DFT results

## Cs3KCd2Sn2 [Pm]
r²SCAN results
distance to the next valence band: 0.23 eV